Calculations on the (110) surface of Ag2ClBr (space group I-42d) (8.5 Å film) with HSE06 yield an ionization potential (IP) of 7.38 eV.
Calculations on a (11-20) film of KCuTe (about 11 Å thick (on the ordered crystal's own axes), with Rb for the outermost K) with PBEsol yield an ionization potential (IP) of 3.65 eV.
Calculations on a two-dimensional structure of rhombohedral ordered Hf0.75Ti0.25S2 (space group R-3m) (3 layers) with HSEsol+SOC yield an ionization potential (IP) of 6.73 eV.
With r²SCAN, we obtain for the (100) surface of Cd2SnSiP4 (space group I-4) (5.8 Å film) an ionization potential (IP) of 4.95 eV.
With HSE06, we obtain for a (001) thin film of Y2O3 (about 13 Å thick, with Gd for the outermost Y) an ionization potential (IP) of 4.43 eV.
With HSE06, we obtain for a (001) film of CaCrO3 (about 8 Å thick) (remark: not the ground state) an ionization potential (IP) of 6.62 eV.
Calculations on an orthorhombic ZrCuNaTe3(1 0 0) slab (space group Pnma) (7.4 Å film) with HSE06 yield an ionization potential (IP) of 3.92 eV.
Calculations on an orthorhombic CdSrBaAs2(1 0 0) slab (space group Cmc2_1) (6.7 Å film) with r²SCAN yield an ionization potential (IP) of 3.71 eV.
Calculations on a monoclinic KICl2(0 0 1) slab (space group C2/c) (8.7 Å film) with sX-LDA yield an ionization potential (IP) of 7.13 eV.
With r²SCAN, we obtain for the (110) surface of LiAlO2 (space group I41/amd) (9.6 Å film) an ionization potential (IP) of 5.90 eV.
Calculations on a two-dimensional structure of monoclinic Sn3Ti2S4Se6 (space group Cm) (1 layer) with rev-vdW-DF2 (remark: doubtful) yield an ionization potential (IP) of 5.99 eV.
With GAM, we obtain for a two-dimensional structure of orthorhombic PtOF2 (space group Pca2_1) (2 layers) an ionization potential (IP) of 8.96 eV.
Calculations on a (110) thin film of ScNaCs2H6 (about 9 Å thick) with HSE06 yield an ionization potential (IP) of 5.67 eV.
With LDA, we obtain for the (11-20) surface of RbCrVCl6 (space group P312) (6.2 Å film) an ionization potential (IP) of 5.20 eV.
With rVV10, we obtain for a sheet of InGa3TeSe3 (space group Cm) (2 layers) (remark: doubtful) an ionization potential (IP) of 5.55 eV.
With r2SCAN+D3(BJ), we obtain for a monoclinic Ti3Ca2O8(1 1 0) slab (space group C2/m) (15.7 Å film) an ionization potential (IP) of 6.33 eV.